- monoclinic hafnium oxide in No. 14, Na on the Hf site (NaHf), total magnetic moment 3 μB for q = +2 and 2 μB for q = +1: HISS (remark: the spin is unsure; the same atoms are lower as another defect; such values missed their lab check) energy of the effective phonon mode at charge +2, 1D configuration coordinate for the +2/+1 transition 27 meV, reorganisation energy λ for q = +1, starting at the q = +2 equilibrium geometry 1.50 eV, Huang–Rhys factor S for relaxation in charge state +1 from the geometry of charge state +2 45, energy of the effective phonon mode at charge +1, 1D configuration coordinate for the +2/+1 transition 29 meV, PL band width W(0 K) for electron capture by the +2 state 0.57 eV
- monoclinic zirconia in No. 14, Li on the Zr site (LiZr), total magnetic moment 0 μB for q = -1 and 1 μB for q = -2: r2SCAN (remark: one charge is never the lowest (negative U); one vibration describes it poorly; such values missed their lab check) energy of the effective phonon mode at charge -1, 1D configuration coordinate for the -1/-2 transition 94 meV, energy of the effective phonon mode at charge -2, 1D configuration coordinate for the -1/-2 transition 33 meV